{"compound": "a-In-Zn-O (cation ratio In:Zn = 1:1)", "system": "In atom (bonded to 6 O; 3.47 Å from the defect) at interstitial H (charge -1; as a hydroxyl; nearest metals In at 2.6 Å, In at 2.7 Å, In at 3.2 Å, In at 3.2 Å and In at 3.4 Å)", "method": "r2SCAN meta-GGA", "remark": "not checked against measurements; a learned potential made the glass; it may ionize in a larger cell; metals trap two of the electrons, and in HSE06 such forms are almost never as stable as charge +1; without the cell's charged background, about 0.2 eV higher per unit of positive charge; with the core hole its sign may differ", "ΔEB(In 1s, initial state) with respect to the pristine-film In average [eV]": 0.06, "defect-induced initial-state shift in the In 1s binding energy of the same atom [eV]": -0.14}
{"compound": "amorphous In2O3", "system": "In atom (bonded to 5 O; to 6 O without the defect; 2.42 Å from the defect) at an O vacancy (charge +2; the missing O was bonded to 3 In; nearest metals In at 2.2 Å, In at 2.4 Å, In at 2.6 Å, In at 3.0 Å and In at 3.4 Å)", "method": "r2SCAN meta-GGA", "remark": "not checked against measurements; a learned potential made the glass; without the cell's charged background, about 0.2 eV higher per unit of positive charge; with the core hole its sign may differ", "ΔEB(In 1s, initial state) with respect to the pristine-film In average [eV]": 0.43, "defect-induced initial-state shift in the In 1s binding energy of the same atom [eV]": 0.55}
{"compound": "amorphous InGaZnO4 (cooled at 270 K/ps)", "system": "In atom (bonded to 5 O; to 6 O without the defect; 3.96 Å from the defect) at an O vacancy with one H 4.0 Å away (charge -1; as H on metal; the missing O was bonded to 2 In and 1 Ga; the metals nearest to the vacant site are Zn at 1.7 Å, In at 2.0 Å, In at 2.5 Å, Zn at 3.0 Å and Ga at 3.5 Å)", "method": "r2SCAN meta-GGA", "remark": "not checked against measurements; a learned potential made the glass; it may ionize in a larger cell; metals trap two of the electrons, and in HSE06 such forms are almost never as stable as charge +1; without the cell's charged background, about 0.2 eV higher per unit of positive charge; with the core hole its sign may differ", "ΔEB(In 1s, initial state) with respect to the pristine-film In average [eV]": 0.10, "defect-induced initial-state shift in the In 1s binding energy of the same atom [eV]": -0.19}
{"compound": "amorphous In-Ga-Zn oxide (In:Ga:Zn = 2:3:1)", "system": "In atom (bonded to 6 O; 2.61 Å from the defect) at interstitial H (charge -1; as a hydroxyl; nearest metals Ga at 2.5 Å, In at 2.6 Å, In at 2.7 Å, In at 3.0 Å and In at 3.2 Å)", "method": "r2SCAN meta-GGA", "remark": "not checked against measurements; a learned potential made the glass; it may ionize in a larger cell; metals trap two of the electrons, and in HSE06 such forms are almost never as stable as charge +1; without the cell's charged background, about 0.2 eV higher per unit of positive charge; with the core hole its sign may differ", "ΔEB(In 1s, initial state) with respect to the pristine-film In average [eV]": 0.29, "defect-induced initial-state shift in the In 1s binding energy of the same atom [eV]": 0.59}
{"compound": "a-In-Ga-O (cation ratio In:Ga = 2:1)", "system": "In atom (bonded to 7 O; to 6 O without the defect; 3.81 Å from the defect) at interstitial H (charge +1; as a hydroxyl; nearest metals Ga at 2.5 Å, In at 2.7 Å, In at 2.8 Å, Ga at 3.1 Å and In at 3.1 Å)", "method": "r2SCAN meta-GGA", "remark": "not checked against measurements; a learned potential made the glass; includes a lasting rearrangement of the glass; without the cell's charged background, about 0.2 eV higher per unit of positive charge; with the core hole its sign may differ", "ΔEB(In 1s, initial state) with respect to the pristine-film In average [eV]": -0.01, "defect-induced initial-state shift in the In 1s binding energy of the same atom [eV]": 0.10}
{"compound": "amorphous In-Zn oxide (In:Zn = 2:1)", "system": "In atom (bonded to 5 O; 2.84 Å from the defect) at an O vacancy (charge +2; the missing O was bonded to 3 In; nearest metals In at 2.1 Å, In at 2.5 Å, In at 2.8 Å, Zn at 3.0 Å and Zn at 3.3 Å)", "method": "r2SCAN meta-GGA", "remark": "not checked against measurements; a learned potential made the glass; includes a lasting rearrangement of the glass; without the cell's charged background, about 0.2 eV higher per unit of positive charge; with the core hole its sign may differ", "ΔEB(In 1s, initial state) with respect to the pristine-film In average [eV]": -0.14, "defect-induced initial-state shift in the In 1s binding energy of the same atom [eV]": 0.22}
{"compound": "In-Ga-Zn oxide (amorphous, 10:1:1 metal atomic ratio)", "system": "In atom (bonded to 6 O; 3.37 Å from the defect) at two interstitial H from a split H2 (charge 0; as one H on metal and a hydroxyl; the metals nearest to either H are In at 1.9 Å, In at 2.0 Å, In at 2.5 Å, In at 2.6 Å and In at 2.7 Å)", "method": "r2SCAN meta-GGA", "remark": "not checked against measurements; a learned potential made the glass; with the core hole its sign may differ", "ΔEB(In 1s, initial state) with respect to the pristine-film In average [eV]": 0.10, "defect-induced initial-state shift in the In 1s binding energy of the same atom [eV]": 0.05}
{"compound": "In-Ga-Zn oxide (amorphous, 2:1:3 metal atomic ratio)", "system": "In atom (bonded to 6 O; 3.57 Å from the defect) at interstitial H (charge +1; as a hydroxyl; nearest metals In at 2.5 Å, In at 2.6 Å, Ga at 2.6 Å, Zn at 2.7 Å and In at 2.7 Å)", "method": "r2SCAN meta-GGA", "remark": "not checked against measurements; a learned potential made the glass; without the cell's charged background, about 0.2 eV higher per unit of positive charge; with the core hole its sign may differ", "ΔEB(In 1s, initial state) with respect to the pristine-film In average [eV]": 0.22, "defect-induced initial-state shift in the In 1s binding energy of the same atom [eV]": 0.03}
{"compound": "In-Ga-Zn oxide (amorphous, 2:1:2 metal atomic ratio)", "system": "In atom (bonded to 5 O; 3.65 Å from the defect) at an O vacancy (charge +2; the missing O was bonded to 2 In, 1 Ga and 1 Zn; nearest metals Ga at 1.6 Å, Zn at 2.1 Å, In at 2.6 Å, In at 2.8 Å and Zn at 3.4 Å)", "method": "r2SCAN meta-GGA", "remark": "not checked against measurements; a learned potential made the glass; without the cell's charged background, about 0.2 eV higher per unit of positive charge; with the core hole its sign may differ", "ΔEB(In 1s, initial state) with respect to the pristine-film In average [eV]": -0.02, "defect-induced initial-state shift in the In 1s binding energy of the same atom [eV]": 0.22}
{"compound": "In-Ga-Zn oxide (amorphous, 2:1:1 metal atomic ratio)", "system": "In atom (bonded to 5 O; 3.04 Å from the defect) at interstitial H (charge +1; as a hydroxyl; nearest metals Zn at 2.6 Å, In at 2.7 Å, In at 3.0 Å, In at 3.0 Å and In at 3.0 Å)", "method": "r2SCAN meta-GGA", "remark": "not checked against measurements; a learned potential made the glass; includes a lasting rearrangement of the glass; without the cell's charged background, about 0.2 eV higher per unit of positive charge; with the core hole its sign may differ", "ΔEB(In 1s, initial state) with respect to the pristine-film In average [eV]": -0.22, "defect-induced initial-state shift in the In 1s binding energy of the same atom [eV]": -0.11}
{"compound": "In-Ga-Zn oxide (amorphous, 1:4:1 metal atomic ratio)", "system": "In atom (bonded to 6 O; 3.64 Å from the defect) at an O vacancy (charge +2; the missing O was bonded to 2 Ga and 1 Zn; nearest metals Zn at 2.0 Å, Ga at 2.4 Å, Ga at 3.0 Å, Zn at 3.5 Å and In at 3.6 Å)", "method": "r2SCAN meta-GGA", "remark": "not checked against measurements; a learned potential made the glass; without the cell's charged background, about 0.2 eV higher per unit of positive charge; with the core hole its sign may differ", "ΔEB(In 1s, initial state) with respect to the pristine-film In average [eV]": -0.30, "defect-induced initial-state shift in the In 1s binding energy of the same atom [eV]": 0.02}
{"compound": "In-Ga-Zn oxide (amorphous, 3:1:1 metal atomic ratio)", "system": "In atom (neighbours O at 2.10, 2.11, 2.20 and 2.21 Å; H at 1.82 Å; nearest metal In at 3.24 Å; 1.82 Å from the defect) at an O vacancy with one H 3.9 Å away (charge +1; as H on metal; the missing O was bonded to 1 In and 3 Zn; the metals nearest to the vacant site are Zn at 2.0 Å, Zn at 2.1 Å, Zn at 2.4 Å, In at 2.5 Å and In at 3.0 Å)", "method": "r2SCAN meta-GGA", "remark": "not checked against measurements; a learned potential made the glass; without the cell's charged background, about 0.2 eV higher per unit of positive charge; with the core hole its sign may differ", "ΔEB(In 1s, initial state) with respect to the pristine-film In average [eV]": 0.44, "defect-induced initial-state shift in the In 1s binding energy of the same atom [eV]": 0.35}